Simulation summary

## Mg diffusion along the Cu(111)/Ti(0001) coincidence interface, CSL-type match of 4:3 surface cells, in-plane rotation 30°, Ti strain -0.6% and -0.6%
PBEsol results
remark: the same calculation in r2SCAN missed its lab check; an idealized interface; may depend on the cell's width
activation energy in the easiest direction minus the bulk's: -0.20 eV
activation energy in the easiest direction minus the bulk's, plus the segregation energy: -0.24 eV

## intergranular diffusion of Zr along the Σ5 (210)[001] symmetrical tilt boundary in fcc Cu
RPBE results
remark: the same calculation in r2SCAN missed its lab check; may depend on the cell's width
activation energy in the easiest direction minus the bulk's: 0.05 eV
activation energy in the easiest direction minus the bulk's, plus the segregation energy: -1.09 eV

## intergranular diffusion of Zr along the Σ5 (210)[001] symmetrical tilt boundary in fcc Al
PBEsol results
remark: the same calculation in r2SCAN missed its lab check; may depend on the cell's width
activation energy in the easiest direction minus the bulk's: -0.66 eV
activation energy in the easiest direction minus the bulk's, plus the segregation energy: -0.98 eV